DFT results

Compound; Space group; Method; Result
C4H16Ga2MnN4S4; C2/c; r2SCAN+rVV10; "average Bader charge of N -1.17 e; average Bader charge of H 0.22 e; average Bader charge of Mn 1.41 e; average Bader charge of Ga 1.30 e; average Bader charge of C 0.33 e; average Bader charge of S -1.03 e"
Sc5AsS5; C2/m, #12; r²SCAN; "average Bader charge of Sc 1.74 e; average Bader charge of As -1.76 e; average Bader charge of S -1.39 e"